Simulation summary

| Formula | System | Method | Remark | a_iso(¹¹⁵In) [MHz] | ¹¹⁵In HFCC (smallest-magnitude principal component) [MHz] | ¹¹⁵In A-tensor principal value (middle by absolute value) [MHz] | Largest-magnitude principal value of the ¹¹⁵In hyperfine tensor [MHz] |
|---|---|---|---|---|---|---|---|
| amorphous InGaZnO4 with a low mass density of 5.24 g cm⁻³ | In atom (neighbours O at 2.06, 2.13, 2.17, 2.18, 2.28 and 2.42 Å; nearest metal In at 3.28 Å; 4.45 Å from the defect) at an O vacancy (charge +1; the missing O was bonded to 2 In and 2 Zn; nearest metals In at 1.8 Å, In at 2.1 Å, Zn at 2.2 Å, Zn at 2.3 Å and Ga at 3.4 Å) | HSE06 on r2SCAN geometries | not checked against measurements; a learned potential made the glass; this method's Ga and In couplings were 30 to 70% too small in two measured radicals; the isotropic part lacks core polarization; this form is never the stable one in HSE06 | 50.8 | 48.2 | 48.6 | 55.7 |